DFT results

amorphous SiO2 with an amorphous Hf0.5Zr0.5O2 overlayer, O atom (bonded to 1 Si at 1.65 Å and 2 Hf at 2.09 to 2.58 Å; 3.5 Å from the defect's centre; 0.9 Å into the amorphous SiO2 from the interface) at interstitial H (charge +1; 2.0 Å into the amorphous SiO2 from the interface) in a stack | HSE06 hybrid DFT (remark: one small model of the interface) | ground-state IAO charge of O -0.90 e
SiO2 layer on the (1-100) surface of GaN, O atom (bonded to 2 Si at 1.59 to 1.65 Å with an angle of 129°; 3.9 Å from the defect's centre; 3.3 Å into the amorphous SiO2 from the interface) at an N vacancy (charge +3; 0.6 Å into the GaN from the interface) in a stack | HSE06 hybrid DFT (remark: one small model of the interface; includes a wider rearrangement of the stack; atoms move off their sites) | ground-state IAO charge of O -0.86 e
layer of (001)-oriented m-HfO2 with an amorphous SiO2 underlayer, O atom (bonded to 2 Si at 1.62 to 1.64 Å with an angle of 146°; 1.8 Å from the defect's centre; 2.6 Å into the amorphous SiO2 from the interface) at interstitial H (charge +1; 1.7 Å into the amorphous SiO2 from the interface) in a stack | HSE06 hybrid DFT (remark: one small model of the interface) | ground-state IAO charge of O -0.92 e